Simulation summary

crystal & symmetry & case & theory & result \\
\hline
orthorhombic ordered Hf$_{0.5}$Ti$_{0.5}$NbO$_{4}$ & Cmm2 & +1.5% equibiaxial strain in (010) & PBEsol & first-shell Nb bond distance (max.) 2.062 angstrom; strain component in the direction normal to (010) -0.596 % \\
orthorhombic ScGe$_{2}$NbO$_{6}$ & Amm2 & - & PBE & first-shell Nb bond distance (max.) 2.020 angstrom \\
orthorhombic ordered KTa$_{0.5}$Nb$_{0.5}$O$_{3}$ & Amm2 & -0.75% equibiaxial strain in (001) & PBEsol & first-shell Nb bond distance (max.) 2.153 angstrom; strain component in the direction normal to (001) 0.698 % \\
monoclinic ordered Ta$_{0.5}$Nb$_{0.5}$P$_{2}$ & Cm & -0.75% [100] uniaxial strain & PBE & first-shell Nb bond distance (max.) 2.634 angstrom; mean transverse strain ε$_{trans}$ 0.172 % \\
orthorhombic TaNb$_{5}$As$_{2}$P$_{4}$ & Imm2 & +0.5% equibiaxial strain in (001) & PBEsol & first-shell Nb bond distance (max.) 2.601 angstrom; strain component in the direction normal to (001) -0.468 % \\
monoclinic bismuth niobium selenide BiNbSe$_{4}$ & P2/m & +3% equibiaxial strain in (100) & PBE+D3(BJ) & first-shell Nb bond distance (max.) 2.649 angstrom; strain component in the direction normal to (100) -2.084 % \\
TaNb3C2N2 & Pmm2 & +1.5% biaxial strain in the (001) plane & r2SCAN & first-shell Nb bond distance (max.) 2.282 angstrom; strain component in the direction normal to (001) -0.811 % \\
monoclinic tantalum niobium oxide TaNbO$_{5}$ & Pm & +0.8% equibiaxial strain in (001) & PBEsol & first-shell Nb bond distance (max.) 2.228 angstrom; strain component in the direction normal to (001) -0.525 % \\
monoclinic yttrium niobium oxide YNbO$_{4}$ & P2$_{1}$ & +2.25% [001] uniaxial strain & PBEsol & first-shell Nb bond distance (max.) 2.188 angstrom; mean transverse strain ε$_{trans}$ -0.458 % \\
orthorhombic intermetallic Ta$_{2}$NbWMo$_{2}$ & Cmm2 & -1% equibiaxial strain in (100) & r2SCAN & first-shell Nb bond distance (max.) 2.807 angstrom; strain component in the direction normal to (100) 0.947 % \\
TaNbVN3 & Pm & +1.2% biaxial strain in the (100) plane & r2SCAN & first-shell Nb bond distance (max.) 2.236 angstrom; strain component in the direction normal to (100) -0.625 % \\
orthorhombic scandium niobium hydride ScNbH$_{2}$ & Pmmm & +1.6% [100] uniaxial strain & PBE & first-shell Nb bond distance (max.) 1.934 angstrom; mean transverse strain ε$_{trans}$ -0.345 % \\
orthorhombic niobium oxide Nb$_{2}$O$_{5}$ & Pmm2 & -0.5% equibiaxial strain in (010) & PBEsol & first-shell Nb bond distance (max.) 2.289 angstrom; strain component in the direction normal to (010) 0.326 % \\
monoclinic ordered NbAs$_{0.5}$P$_{0.5}$ & Cm & +1.6% [100] uniaxial strain & PBE & first-shell Nb bond distance (max.) 2.656 angstrom; mean transverse strain ε$_{trans}$ -0.418 % \\
monoclinic vanadium niobium oxide VNbO$_{4}$ & Pc & +0.8% equibiaxial strain in (001) & PBEsol & first-shell Nb bond distance (max.) 2.082 angstrom; strain component in the direction normal to (001) -0.688 % \\
Ta3NbO10 & Pm & -2.4% biaxial strain in the (010) plane & PBE & first-shell Nb bond distance (max.) 2.184 angstrom; strain component in the direction normal to (010) 0.303 % \\